DFT results

## monoclinic Ba$_{3}$In$_{8}$Al$_{3}$ [No. 12]
DFT (r2SCAN) results
theoretical bandgap energy: 0.00 eV

## cubic Y$_{4}$NiZn [No. 216]
DFT (r2SCAN) results
theoretical bandgap energy: 0.00 eV

## tetragonal KLiS [No. 129]
hybrid DFT (HSE06) results
theoretical bandgap energy: 4.16 eV

## orthorhombic Cs$_{2}$AgI [No. 63]
hybrid DFT (HSE06) results
theoretical bandgap energy: 0.00 eV

## hexagonal HfCl$_{3}$ [No. 193]
hybrid DFT (HSE06) results
theoretical bandgap energy: 0.00 eV

## trigonal EuCrOsO$_{6}$ [No. 163]
hybrid DFT (HSE06) results
theoretical bandgap energy: 0.45 eV

## Ca2AgAuSb2 [Pm]
hybrid DFT (HSE06) results
theoretical bandgap energy: 0.10 eV

## orthorhombic SrMnO(BO$_{3}$) [No. 62]
hybrid DFT (HSE06) results
theoretical bandgap energy: 3.55 eV

## Ca2Rh [C2/m]
DFT (r2SCAN) results
theoretical bandgap energy: 0.00 eV

## monoclinic AgCrO$_{4}$ [No. 12]
r2SCAN+rVV10 results
theoretical bandgap energy: 0.55 eV

## rhombohedral Na$_{6}$Pb$_{3}$P$_{4}$S$_{16}$ [No. 160]
hybrid DFT (HSE06) results
theoretical bandgap energy: 3.28 eV
expt.: Na6Pb3P4S16 (α, trigonal): band gap 2.7 eV (approximate)

## tetragonal BaBeH$_{4}$ [No. 137]
hybrid DFT (HSE06) results
theoretical bandgap energy: 4.11 eV